Computed values

According to DFT (LDA), the (001) surface of Mg2ZnO3 [Immm] (13.6 Å film) (remark: doubtful: it includes the strain energy of another functional's geometry) has a surface energy σ of 2.34 J m-2.

According to DFT-PBE, a (001)-oriented orthorhombic MnNi2Ge2 surface [No. 63] (4.8 Å thin film) (remark: doubtful: it includes the strain energy of another functional's geometry) has a surface energy σ of 0.85 J m-2.